Calculated properties

t-ZrO2 (101) slab in vacuum (P42/nmc, 6 cation layers), indexed on a 3.6 × 3.6 × 5.2 Å cell, bare, doped with 1 Al for Zr and 1 interstitial H per 45 Å² cell, dopants in the second cation layer by one-shot HSE06 on r²SCAN+rVV10 orbitals and geometries (remark: the same calculation in r2SCAN+rVV10 missed its lab check; the doped film is only metastable with the dopants in the middle) → segregation energy from the film's middle (negative if favorable) -0.554 eV per Al
slab model of the orthorhombic Pca21 HfO2 (100) surface (free-standing, 6 cation layers), polar axis c, 1×2 cell, bare, doped with 1 Al for Hf and 1 interstitial H per 51 Å² cell, dopants in the outermost cation layer by PBEsol on r²SCAN+rVV10 geometries (remark: the same calculation in r2SCAN+rVV10 missed its lab check; the doped film is only metastable; the doped film is only metastable with the dopants in the middle) → segregation energy from the film's middle (negative if favorable) -1.536 eV per Al